DFT results

WCuLaNaO₆ [P2₁/m, monoclinic] | DFT-HSE06 | highest magnetic moment on any atom 0.77 μ_B | magnetization 0.00 T | energy of the lowest non-ferromagnetic order relative to the ferromagnetic state -3.8 meV per magnetic atom
BaNbF₆ (barium niobium fluoride) [R-3, rhombohedral] | DFT-r2SCAN (remark: the magnetic order is undecided) | highest magnetic moment on any atom 0.48 μ_B | magnetization 0.10 T | energy of the lowest non-ferromagnetic order relative to the ferromagnetic state 0.0 meV per magnetic atom
MnLi₃₁O₈SCl₁₅ [Cm, monoclinic] | DFT-r2SCAN | highest magnetic moment on any atom 3.82 μ_B | magnetization 0.00 T | energy of the lowest non-ferromagnetic order relative to the ferromagnetic state -1 meV per magnetic atom
Mn₃NiGe₃ (manganese nickel germanide) [Pnma, orthorhombic] | DFT-r2SCAN | highest magnetic moment on any atom 3.52 μ_B | magnetization 1.13 T | magnitude of the spin polarisation of the Fermi-level density of states 28 % | energy of the lowest non-ferromagnetic order relative to the ferromagnetic state 13 meV per magnetic atom
K₆YZr₄Se₁₀ (potassium yttrium zirconium selenide) [P-1, triclinic] | r²SCAN+rVV10 | highest magnetic moment on any atom 0.46 μ_B | magnetization 0.00 T | energy of the lowest non-ferromagnetic order relative to the ferromagnetic state -6 meV per magnetic atom
TiW₄N₆ (titanium tungsten nitride) [C222₁, orthorhombic] | DFT-r2SCAN | highest magnetic moment on any atom 0.71 μ_B | magnetization 0.00 T | energy of the lowest non-ferromagnetic order relative to the ferromagnetic state -72 meV per magnetic atom
WNi₉Zn₂ intermetallic [I4/mmm, tetragonal] | DFT-r2SCAN (remark: the magnetic order is undecided) | highest magnetic moment on any atom 0.59 μ_B | magnetization 0.00 T | magnitude of the spin polarisation of the Fermi-level density of states 0.00 % | energy of the lowest non-ferromagnetic order relative to the ferromagnetic state -2 meV per magnetic atom
Ti₆RhGa intermetallic [Pmna, orthorhombic] | DFT-r2SCAN (remark: the magnetic order is undecided) | highest magnetic moment on any atom 0.33 μ_B | magnetization 0.06 T | magnitude of the spin polarisation of the Fermi-level density of states 4 % | energy of the lowest non-ferromagnetic order relative to the ferromagnetic state 0.0 meV per magnetic atom
TcHg₁₀MgTe₄S₈ [P1, triclinic] | r²SCAN+rVV10 | highest magnetic moment on any atom 2.94 μ_B | magnetization 0.00 T | magnitude of the spin polarisation of the Fermi-level density of states 0.00 % | energy of the lowest non-ferromagnetic order relative to the ferromagnetic state -42 meV per magnetic atom
Co₂Ni₂Ga intermetallic [I4/mmm, tetragonal] | DFT-r2SCAN | highest magnetic moment on any atom 2.06 μ_B | magnetization 0.00 T | magnitude of the spin polarisation of the Fermi-level density of states 0.00 % | energy of the lowest non-ferromagnetic order relative to the ferromagnetic state -11.7 meV per magnetic atom
Gd₁₂Al₁₂O₃₅ (gadolinium aluminum oxide) [P1, triclinic] | DFT-r2SCAN (remark: the magnetic order is undecided) | highest magnetic moment on any atom 6.88 μ_B | magnetization 0.00 T | energy of the lowest non-ferromagnetic order relative to the ferromagnetic state -3 meV per magnetic atom
Ru₂SrBa₂KO₉ [P6₃/mmc, hexagonal] | DFT-r2SCAN | highest magnetic moment on any atom 1.19 μ_B | magnetization 0.00 T | magnitude of the spin polarisation of the Fermi-level density of states 0.00 % | energy of the lowest non-ferromagnetic order relative to the ferromagnetic state -17 meV per magnetic atom
RuTa₄Te₄ (ruthenium tantalum telluride) [Ibam, orthorhombic] | DFT-r2SCAN (remark: the magnetic order is undecided) | highest magnetic moment on any atom 0.27 μ_B | magnetization 0.02 T | magnitude of the spin polarisation of the Fermi-level density of states 19 % | energy of the lowest non-ferromagnetic order relative to the ferromagnetic state 0.0 meV per magnetic atom
MgNi8Pt19Ag8 [P-3m1] | DFT-r2SCAN (remark: the magnetic order is undecided) | highest magnetic moment on any atom 1.15 μ_B | magnetization 0.00 T | magnitude of the spin polarisation of the Fermi-level density of states 0.00 % | energy of the lowest non-ferromagnetic order relative to the ferromagnetic state -2 meV per magnetic atom
Ni₂Rh₃Pt₁₀Ag₃ intermetallic [P-3m1, trigonal] | DFT-r2SCAN | highest magnetic moment on any atom 1.22 μ_B | magnetization 0.23 T | magnitude of the spin polarisation of the Fermi-level density of states 14 % | energy of the lowest non-ferromagnetic order relative to the ferromagnetic state 7 meV per magnetic atom
Sr₃LaAl₈ intermetallic [Pmma, orthorhombic] | DFT-r2SCAN (remark: the magnetic order is undecided) | highest magnetic moment on any atom 0.20 μ_B | magnetization 0.03 T | magnitude of the spin polarisation of the Fermi-level density of states 5 %